{"compound": "ordered Hf₀.₅Zr₀.₅O₂", "space_group": "Pc", "system": "Si(Hf) center, polar o-phase, Hf/Zr on alternating (001) planes, q = -1, defect point group C1", "method": "HSE06 at r2SCAN's lattice", "average Si–O bond length over 3 bonds to the defect Si [Å]": 1.683}
{"compound": "gas-phase dissociative electron attachment e⁻ + NbHEt4 → NbHEt3 + C2H5⁻", "method": "PBE0-D3(BJ)//ωB97X-D3(BJ)", "remark": "not checked against measurements", "thermodynamic energy threshold E_thr at 0 K [eV]": 2.23}